1. MnSe (space group P63/mmc), +3.6% biaxial strain in the (11-20) plane: rSCAN (remark: not the ground state) density of states within about 0.2 eV of the Fermi level 0.496 states/eV per atom, mean Fermi velocity 3.785 10⁵ m/s, spin polarisation near the Fermi level 23.84 %, largest spin moment on one atom 4.293 μB
2. CsSnClI2 (space group P4/mmm): HSE06@PBE calculated smallest direct gap 0.827 eV
3. Ta2NbCo9 (space group P-3m1), at 10 GPa: SevenNet-0 (machine-learned potential) volume 11.6 Å³ per atom
4. SrEuTi$_2$O$_6$ (space group #225), at 9 GPa: DFT (PBEsol) net magnetic moment 0.68 μB per atom
5. WSSe, sheet, +0.75% biaxial strain in its plane: DFT (PBEsol) calculated band gap 1.73 eV
6. Na$_4$FeO$_3$ (space group #9): DFT (r2SCAN) largest spin moment on one atom 3.490 μB
7. YAl3O6 (space group C2/m): DFT (PBE) mean electron effective mass 0.39 electron masses
8. BaFe$_2$S$_3$ (space group #63): AM05 density of states within about 0.4 eV of the Fermi level 0.571 states/eV per atom